| formula | space group | case | theory | remark | result |
|---|---|---|---|---|---|
| m-HfO2 | - | In-Y pair (In_{Hf}–Y_{Hf}), charge -1, spin 1/2, about C1 symmetry | PBEsol on HSE06 geometries | this charge is never the stable one | net spin on all the Hf atoms -0.03 electrons; net spin on all the In atoms 0.00 electrons; net spin on all the O atoms 1.03 electrons; net spin on all the Y atoms 0.00 electrons |
| HfSiO4 | I41/amd, no. 141 | Si monovacancy, charge +2, spin 2, about Cs symmetry | HSE | a lower, rearranged state exists; the state is in doubt | net spin on all the Hf atoms -0.06 electrons; net spin on all the O atoms 4.07 electrons; net spin on all the Si atoms -0.01 electrons |